r²SCAN run on Ti₄Al₅ [I4/mmm] finished: DOS within ~0.2 eV of EF = 0.745 states/eV per atom
AM05 run on In₆GaBi₂, thin (001)-oriented layer, around 8 Å in thickness, indices relative to the ordered structure's axes, outermost In exchanged for Sn (remark: doubtful) finished: DOS within ~0.2 eV of EF = 0.564 states/eV per atom
HSE06 run on Hf₅PtZn₄ [P4/mmm], (101) facet, 12.9 Å thick finished: DOS within ~0.2 eV of EF = 0.499 states/eV per atom
r²SCAN run on Sc2CoSiGe [C2/m], (010) surface, 7.9 Å film finished: DOS within ~0.2 eV of EF = 0.843 states/eV per atom
r²SCAN run on CaMgCu [Pbcm], (100) facet, 17.1 Å thick finished: DOS within ~0.2 eV of EF = 0.553 states/eV per atom
HSE06 run on YZrZn₂ [P4/mmm], (110) facet, 7.2 Å thick finished: DOS within ~0.2 eV of EF = 0.870 states/eV per atom
PBEsol+D3 run on Ca₂Au₂Zn [P4/mbm], (100) facet, 3.7 Å thick (remark: doubtful) finished: DOS within ~0.2 eV of EF = 0.533 states/eV per atom
PBEsol run on AgCu3, (110) film, about 8 Å thick ({100} on the underlying cubic axes) (remark: doubtful) finished: DOS within ~0.2 eV of EF = 0.359 states/eV per atom
r²SCAN run on Mg4Pd5Cu [P4/mmm] finished: DOS within ~0.2 eV of EF = 0.276 states/eV per atom
WC run on Ca2Sn2AsP [P4mm], (110) surface, 8.9 Å film finished: DOS within ~0.2 eV of EF = 0.194 states/eV per atom
AM05 run on VPt₃ [P6₃/mmc], (0001) facet, 8.9 Å thick finished: DOS within ~0.2 eV of EF = 0.816 states/eV per atom, spin polarization P close to the Fermi level = 42.32 %, largest single-site spin moment (m_max) = 1.366 μB
HISS run on MoCr₈, thin (101)-oriented layer, ~8 Å thick ({310} of the parent cubic lattice), outermost Cr replaced by V finished: DOS within ~0.2 eV of EF = 0.499 states/eV per atom